DD-r2SCAN run on MgO, Na–vacancy complex (NaMg–VO), lowest-energy configuration for each charge state (remark: not checked against measurements) finished: ε(+/0) − Ev = 4.16 eV, pressure coefficient of the (+1/0) transition level relative to the valence band maximum = -12 meV/GPa, rate of change with pressure of EC − ET for the (+1/0) level = 77 meV/GPa
r2SCAN+rVV10 run on amorphous AlOF model, ligand transfer F* + BCl3 → Cl* + BFCl2, which hands Cl to a top Al atom (originally bonded to 4 F and 2 O), 1.39 nm^2 surface supercell (remark: one site of one small amorphous model; the starting site has a lower form) finished: zero-point vibrational energy correction to the barrier from the adsorbed state = -0.04 eV, ZPE(TS) − ZPE(separated reactants) = -0.01 eV, ΔZPE_ads (before reaction) = 0.03 eV, zero-point energy correction to the reaction energy, from separated reactants to separated products = 0.01 eV
r2SCAN + defect scattering theory run on Ta (space group Im-3m), Li on Ta's site finished: Δρ0/c in the dilute limit = 4.63 μΩ cm per at.%
DFT-r2SCAN run on AlRh (space group Pm-3m, #221), neutral Al vacancy defect (VAl), Al chemical potential set to that of the pure element (remark: not checked against measurements) finished: formation energy = 2.05 eV
r2SCAN+rVV10//rev-vdW-DF2 run on surface reaction Al(CH3)ClI_ads → Al(CH3)Cl_ads + I_ads on Al3Sc(111), Al/Sc termination (remark: this method puts whole depositions too far uphill) finished: ΔE_rxn (species adsorbed separately) = -0.18 eV
LAK + Boltzmann transport with a constant mean free path run on BeIr5Mg2B2 (space group P4/mbm, #127), r2SCAN lattice parameters and atomic positions (remark: not checked against measurements) finished: transverse orbital magnetoresistance ratio averaged over three axes for field times mean free path of 100 T nm = 5.6 %, transverse orbital magnetoresistance ratio averaged over three axes for field times mean free path of 1000 T nm = 120 %, longitudinal orbital magnetoresistance Δρ/ρ at Bℓ = 100 T nm, averaged over three axes = 4.7 %, longitudinal orbital magnetoresistance Δρ/ρ at Bℓ = 1000 T nm, averaged over three axes = 74 %
transition-state theory on rev-vdW-DF2//r2SCAN+rVV10 run on a-Si3N4 slab terminated by NH2 (4.3 nm⁻²) and NH (4.3 nm⁻²), tris(dimethylamino)(methyl)silane adsorbed, surface cell area 1.16 nm², p = 10 Pa (remark: not checked against measurements; one patch of a glass that a learned potential made; the slab has a lower form) finished: log10(equilibrium coverage) of the molecularly adsorbed species at 250 °C, as a fraction of sites and with reactions neglected = -8.5
HSE06-D3(BJ)//r2SCAN+rVV10 with a CCSD(T) cluster correction run on α-cristobalite SiO2(101) surface with 4.9 single silanols/nm², etch step (*O)2SiF2 + HBr(g) → (*O)SiBrF2 + *OH (HBr breaking the Si-O back bond; once the site has reacted with 1 HF), supercell cross-section 1.63 nm² (remark: not checked against measurements) finished: adsorption energy E_ads before reaction (negative = exothermic) = -0.43 eV, relative energy of the product (separated reactants = 0) = 0.37 eV
optB88-vdW//rev-vdW-DF2 run on H2O adsorbed on the Si-terminated C54 TiSi2(111) surface (remark: the same calculation in rev-vdW-DF2 missed its lab check on binding energies) finished: adsorption free energy in the harmonic approximation at 200 °C and 10 Pa = 0.76 eV, adsorption free energy in the harmonic approximation at 300 °C and 10 Pa = 0.97 eV, adsorption free energy in the harmonic approximation at 400 °C and 10 Pa = 1.18 eV
DFT-PBEsol run on wurtzite Al0.75Sc0.25N with La on 8.33% of the cation sites, (0001) film at +2% biaxial strain, one quasi-random Al32Sc12La4N48 cell (remark: not checked against measurements) finished: longitudinal acoustic velocity along c (open circuit) = 7.91 km s⁻¹
RPBE on r2SCAN+rVV10 geometries run on one In atom on free-standing monolayer 1H-WSe2 with two Se vacancies, one in each face and as close as they can be (remark: the same calculation in r2SCAN+rVV10 missed its lab check; the saddle is unconfirmed) finished: relative energy of the permeation transition state (reference: isolated atom) = 2.07 eV, saddle-point energy for permeation through the sheet, relative to an adatom on the pristine sheet = 2.17 eV
DFT-PBEsol run on Co substituting for Al at the (112)[1-10] symmetric tilt grain boundary in θ-CuAl2, 1.21 solute atoms per nm² (remark: not checked against measurements; may include another fault beside the boundary; a lower structure may exist; a lower, rearranged form isn't counted) finished: ΔE_seg, most stable site, referenced to the like site in bulk CuAl2 (negative for binding) = -1.36 eV
a collision-limit estimate on PBE0-D3(BJ) run on the gas-phase reaction SiF4(NHMe2) → SiF4 + HNMe2 (remark: not checked against measurements) finished: log10 of the upper limit to the high-pressure-limit rate constant (s⁻¹) at 200 °C = 12.5
rev-vdW-DF2 run on (0001) face of bare ruthenium, ordered monolayer of the sulfonic acid C12H26O3S (R-SO3H → RSO3* + ½ H2, R = dodecyl), 3.97 molecules/nm², 1 per cell (remark: this kind of calculation missed its lab check; such tilts were far too large) finished: off-normal tilt of the molecular chains = 46 deg
PBE0-D3(BJ)/SMD//B3LYP-D4 run on aqueous cleavage of the Si-C bond of Si(OH)3-CH2SiH3 (a cluster model of SiC or SiCO) by water (helped by NH3), 3 additional explicit water molecules, 1 M etchant, associative mechanism (remark: this method missed its lab check; the change with temperature is unreliable) finished: decadic logarithm of the Eyring–Polanyi rate per bond in s⁻¹ at 80 °C with etchant at 1 mol dm⁻³ = -8.3
ωB97X-D3(BJ) run on abstraction reaction HfCl4 + SiH3 → HfCl3 + SiH3Cl in the gas phase finished: ΔS‡(298 K, 1 bar) relative to separated reactants on the doublet surface = -131.1 J/(mol K), zero-point energy correction to the activation enthalpy from separated reactants (doublet pathway) = 11.5 kJ/mol
r2SCAN ΔSCF on r2SCAN+rVV10 geometries run on aminated m-HfO2(001) (3.8 μ-NH2 nm⁻², 3.8 μ-OH nm⁻²), surface O atom (bonded to H and 2 Hf; donating an H bond to O; 0.9 Å below the surface's top heavy atom; one of 4 alike) (remark: its lab check passed, but had no case like this; the surface is metastable, as it has a lower form) finished: O 1s photoelectron peak position on a vacuum-referenced binding-energy scale calibrated with one experimental line = 535.74 eV, O 1s chemical shift referenced to the substrate's own O 1s line = 1.03 eV, O 1s XPS shift due to initial-state effects, measured from the substrate's own peak = 0.24 eV, O 1s final-state shift vs. the substrate line = 0.79 eV
RPBE on rescaled r2SCAN geometries run on RuSi (space group Pm-3m, #221), isolated 1.24 nm thick (110) slab, 6 atomic layers thick, [001] transport direction, T = 300 K (remark: not checked against measurements) finished: ballistic conductance per unit width = 11.7 G₀/nm, ballistic conductance normalised to cross-sectional area = 0.725 ×10¹⁵ S/m², ratio of ballistic conductance per cross-sectional area to that of the bulk = 1.63, σ/σ_bulk (same constant τ) = 1.17
DFT-r2SCAN run on 4H-SiC, S–H complex (S(C)–H(i)), 4H polytype, charge +1, Cs symmetry, atom: the defect's H, with 3 Si as neighbours finished: ωE (stiffest axis, all other atoms clamped) = 2150 cm⁻¹, ν̃_E (intermediate-stiffness axis, all other atoms fixed) = 1402 cm⁻¹, ν̃_E (softest axis, all other atoms fixed) = 1289 cm⁻¹
PBEsol on rescaled r2SCAN geometries run on Au (space group Fm-3m, #225), H at an interstitial site (H(i)), ground-state site, H source gas: H2 finished: solution energy E_sol excluding zero-point energy = 0.71 eV, energy of solution corrected for zero-point vibrations using r2SCAN frequencies = 0.71 eV
ωB97M-V/SMD//B3LYP-D4 with no outer waters run on [Mn(OH)4(H2O)2]- in aqueous media, octahedrally coordinated, four unpaired electrons, S = 2 (remark: a structure keeps a stray imaginary mode) finished: Mn-OH bond order (Wiberg) = 0.47, manganese–water Wiberg bond order (WBO) = 0.09
harmonic transition-state theory on RPBE//rev-vdW-DF2 run on the reaction SiH3N(C(CH3)(NCH(CH3)2))(CH(CH3)2)* → SiH2N(C(CH3)(NCH(CH3)2))(CH(CH3)2)* + H* on Si-terminated NiSi2(111) finished: log10 of the site-normalized backward rate constant in s⁻¹ at unit coverages, 300 °C = -5.4, log10 of the reactive sticking probability at 300 °C = -26.9
PBE0-D3(BJ) run on gas-phase reaction ZnH(nPr) → ZnH2 + propene (remark: not checked against measurements) finished: enthalpy change of the reaction at 298 K = 104.8 kJ/mol, reaction entropy at 298 K and 1 bar = 133 J/(mol K)
PBE0-D3(BJ) run on the gas-phase reaction As(OEt)3 → AsH(OEt)2 + MeCHO (remark: not checked against measurements) finished: enthalpy of activation at 298 K (one step) = 194.2 kJ/mol, entropy change from reactants to transition state at 298 K and 1 bar, one step = -19 J/(mol K)